Simulation summary

r2SCAN run on Ir2Cd3H12 [P1] finished: shear modulus μ = 15.1 GPa, Young's modulus of elasticity = 39.9 GPa, Poisson's ratio = 0.32, density = 7.08 g/cc, modulus of hydrostatic compression = 30.8 GPa, universal elastic anisotropy index = 3.7
r2SCAN+rVV10 run on BiInSe3 [R3m] finished: shear modulus μ = 14.8 GPa, Young's modulus of elasticity = 38.9 GPa, Poisson's ratio = 0.31, density = 6.85 g/cc, modulus of hydrostatic compression = 30.7 GPa, universal elastic anisotropy index = 0.93
r2SCAN+rVV10 run on K5BrCl4 [C2/m] finished: shear modulus μ = 10.6 GPa, Young's modulus of elasticity = 27.0 GPa, Poisson's ratio = 0.28, density = 2.22 g/cc, modulus of hydrostatic compression = 20.2 GPa, universal elastic anisotropy index = 2.4
r2SCAN run on Dy3Co6Sn5 [Immm] finished: shear modulus μ = 56.3 GPa, Young's modulus of elasticity = 143 GPa, Poisson's ratio = 0.27, density = 9.21 g/cc, modulus of hydrostatic compression = 102 GPa, universal elastic anisotropy index = 0.23
r2SCAN run on Na2HgO2 [I4/mmm] finished: shear modulus μ = 24.7 GPa, Young's modulus of elasticity = 63.9 GPa, Poisson's ratio = 0.29, density = 6.06 g/cc, modulus of hydrostatic compression = 47.4 GPa, universal elastic anisotropy index = 2.4
r2SCAN run on YRu2RhC [P4/mmm] finished: shear modulus μ = 124 GPa, Young's modulus of elasticity = 315 GPa, Poisson's ratio = 0.27, density = 9.51 g/cc, modulus of hydrostatic compression = 226 GPa, universal elastic anisotropy index = 0.08
r2SCAN run on ZrNi2Cu [Pmmn] finished: shear modulus μ = 54.9 GPa, Young's modulus of elasticity = 149 GPa, Poisson's ratio = 0.36, density = 8.50 g/cc, modulus of hydrostatic compression = 171 GPa, universal elastic anisotropy index = 0.32
r2SCAN+rVV10 run on (C6H8N4)Cl2 [C2/m] finished: shear modulus μ = 5.7 GPa, Young's modulus of elasticity = 15.1 GPa, Poisson's ratio = 0.34, density = 1.57 g/cc, modulus of hydrostatic compression = 12.4 GPa, universal elastic anisotropy index = 10